Simulation summary

A free-standing 1.17 nm thick (112) film of Al3Hf [I4/mmm] (D022 structure, 5 atomic layers, 300 K, current along [1-10]) was studied in PBEsol on rescaled r²SCAN geometries (remark: not checked against measurements), where its ballistic conductance per width (Fermi level shifted by -0.2 eV) equals 5.22 G₀/nm, its ballistic conductance per width (Fermi level shifted by -0.1 eV) equals 4.78 G₀/nm, its ballistic conductance per width (Fermi level shifted by +0.1 eV) equals 5.60 G₀/nm and its ballistic conductance per width (Fermi level shifted by +0.2 eV) equals 5.34 G₀/nm.
Within PBEsol on rescaled r²SCAN geometries, an isolated 1.75 nm thick (112) slab of niobium monophosphide [I41md, #109] (16-atomic-layer slab, asymmetrically terminated, topmost layer Nb, 300 K, J ∥ [11-1]) (remark: not checked against measurements; functionals differ widely on its moments) is found to have a ballistic conductance per width of 2.47 G₀/nm, a ballistic conductance per cross-sectional area of 0.110 ×10¹⁵ S/m², a ratio to the bulk's ballistic conductance per area of 2.87 and a ratio to the bulk's conductivity (at the same constant relaxation time) of 1.57.